Calculated properties

We ran HSE06 hybrid DFT on interstitial vanadium diffusion in zinc-blende SiGe (an ordered alloy, path: the lowest for long-range travel, charge 0) (remark: a change of spin could lower the barrier; not checked against measurements) and found that its migration energy barrier is 1.28 eV, its ΔVm (> 0 if the migration barrier rises under compression) is 12.0 Å³, its rate of change of the diffusion barrier with equibiaxial tensile strain in the (001) plane, lowest value over orientations is -94 meV/%, its dE_m/dε for in-plane biaxial strain, (001) plane (ε > 0 in tension, max. over orientations) is -72 meV/%, its lower limit over orientations of the slope of hopping barrier versus tensile strain, uniaxial loading along [110] is -68 meV/% and its max. dE_m/dε over orientations (uniaxial stress ∥ [110], tensile ε > 0) is -11 meV/%.

When Ge migration by the vacancy mechanism in TiSi2 (Cmcm) (on Si's site, paired with a vacancy of Si, axes a < c < b) is calculated with r2SCAN meta-GGA (remark: not checked against measurements; activation energies built on it missed their lab check), the barrier to migration parallel to the (010) plane is 1.12 eV, the upper limit on the migration energy for diffusion in all three dimensions is 2.08 eV and the highest saddle-point energy for solute jumps, relative to the most stable solute–vacancy pair is 0.91 eV.

We ran optB86b-vdW on r2SCAN geometries on Zn diffusion by exchange with a vacancy in cubic OsAl (Pm-3m) (occupying the Al lattice site, associated with a missing Al atom) (remark: not checked against measurements; an upper bound; activation energies built on it missed their lab check) and found that its migration barrier in all three dimensions is 3.64 eV and its highest saddle-point energy for solute jumps, relative to the most stable solute–vacancy pair is 2.12 eV.

We ran PBEsol on r2SCAN geometries on Zn diffusion by exchange with a vacancy in trigonal Ta₂N (ditantalum nitride) (P-31m) (occupying the Ta lattice site, associated with a missing Ta atom) (remark: not checked against measurements; activation energies built on it missed their lab check) and found that its barrier to migration parallel to the (001) plane is 3.62 eV, its upper limit on the migration energy for diffusion in all three dimensions is 3.79 eV and its highest saddle-point energy for solute jumps, relative to the most stable solute–vacancy pair is 0.44 eV.

When diffusion of the pair of substitutional Ag and a vacancy on Al sites along the Σ5 (310)[001] symmetric tilt grain boundary in L12 Al3Sc is calculated with r2SCAN meta-GGA (remark: not checked against measurements), the migration energy along [001] is 1.20 eV, the migration energy along [1-30] is 2.55 eV, the minimum migration barrier over directions, relative to the bulk value is 0.09 eV and the migration barrier in the easiest direction minus the bulk's, plus the segregation energy is -1.45 eV.

When diffusion of the pair of substitutional Cl and a vacancy on Si sites along the Σ3 (112)[1-10] symmetric tilt grain boundary in fluorite CoSi2 is calculated with RPBE (remark: not checked against measurements), the migration energy along [1-10] is 1.59 eV, the migration energy along [11-1] is 2.49 eV, the minimum migration barrier over directions, relative to the bulk value is -0.01 eV and the migration barrier in the easiest direction minus the bulk's, plus the segregation energy is -1.49 eV.

We ran RPBE on in-plane migration of the O interstitial along the Σ3 (111)[1-10] symmetric tilt boundary of CsCl-structure IrAl (remark: not checked against measurements; some host atoms leave their sites in the lowest form) and found that its migration energy along [1-10] is 0.69 eV, its migration energy along [11-2] is 0.69 eV, its minimum migration barrier over directions, relative to the bulk value is 0.44 eV and its migration barrier in the easiest direction minus the bulk's, plus the segregation energy is -1.75 eV.

When Zn migration by the interstitial mechanism in Ti2CN (I41/amd) (an ordered alloy) is calculated with PBEsol on r2SCAN geometries (remark: not checked against measurements), the migration energy along [100] is 1.48 eV, the migration barrier in all three dimensions is 1.72 eV and the transition-state solution energy of Zn, highest saddle, vs. elemental bulk Zn is 9.46 eV.

When Mnᵢ diffusion in hexagonal TiB₂ (titanium diboride) (P6/mmm) is calculated with r2SCAN meta-GGA (remark: not checked against measurements), the barrier to migration parallel to the (001) plane is 0.42 eV and the upper limit on the migration energy for diffusion in all three dimensions is 1.94 eV.

When Bi diffusion by exchange with a vacancy in cubic W (tungsten) (Im-3m) (occupying the W lattice site, associated with a missing W atom) is calculated with RPBE on r2SCAN geometries (remark: not checked against measurements), the migration barrier in all three dimensions is 2.40 eV, the highest saddle-point energy for solute jumps, relative to the most stable solute–vacancy pair is 0.20 eV and the impurity–vacancy binding energy (positive if attractive) is 1.33 eV.

We ran RPBE on r2SCAN geometries on Sc diffusion by exchange with a vacancy in tetragonal Ru₂Al₃ (I4/mmm) (occupying the Al lattice site, associated with a missing Al atom) (remark: not checked against measurements; an upper bound; activation energies built on it missed their lab check) and found that its barrier to migration parallel to the (001) plane is 1.14 eV, its upper limit on the migration energy for diffusion in all three dimensions is 3.35 eV and its highest saddle-point energy for solute jumps, relative to the most stable solute–vacancy pair is 0.61 eV.

We ran optB86b-vdW on r2SCAN geometries on Zr diffusion by exchange with a vacancy in orthorhombic MoN (molybdenum mononitride) (Pnma) (substituting for Mo, with an Mo vacancy partner, cell setting b < c < a) (remark: not checked against measurements; the perfect host can distort, which makes this less sure; a structure wasn't relaxed in its final electronic state; activation energies built on it missed their lab check) and found that its migration energy along [010] is 3.34 eV, its upper bound on the migration barrier within the (100) plane is 3.41 eV, its upper limit on the migration energy for diffusion in all three dimensions is 3.41 eV and its highest saddle-point energy for solute jumps, relative to the most stable solute–vacancy pair is 2.58 eV.